Computed values

| Formula | Space group | System | Theory | Result |
|---|---|---|---|---|
| LiNbN2 | No. 141 | - | r2SCAN+rVV10 | formation energy per atom -1.18 eV per atom |
| SrMgP2Se6 | No. 163 | - | HSEsol | V/N 26.7 Å³ per atom |
| Ag2MgHfO4 | C2/c | - | DFT (PBE) | magnetic moment per atom 0.00 Bohr magnetons per atom |
| K2CuNbSe4 | No. 70 | - | r2SCAN+rVV10 | volumetric mass density 4.02 g/cm³; cohesive energy Ec 4.03 eV per atom |
| double perovskite Ba2ScTaO6 | No. 225 | - | DFT (PBE) | volumetric mass density 6.96 g/cm³; cohesive energy Ec 6.67 eV per atom |
| MnO (manganese(II) oxide) | No. 194 | start: HSE06 | DFT (HSE06) | bandgap of the HSE06 calculation used as input to G0W0 2.09 eV |
| Cs2AgAsI6 | P-3m1 | - | r2SCAN+rVV10 | formation energy per atom -0.88 eV per atom |
| CeScSbH | I4/mmm | - | DFT (PBE) | formation energy per atom -0.76 eV per atom |